{"formula": "zinc-blende magnesium selenide", "xc": "DFT (PBEsol)", "polycrystalline longitudinal sound velocity [km/s]": 4.557, "transverse elastic wave velocity in the polycrystal [km/s]": 2.141, "Debye temperature from elastic wave velocities [K]": 241.8}
{"formula": "CaPd2Ag4", "sg": "I4/mmm", "case": "neutral Ag interstitial, 28-atom cell", "xc": "hybrid DFT (HSE06)", "average DOS within approximately ±0.4 eV of the Fermi level [states/eV per atom]": 0.267}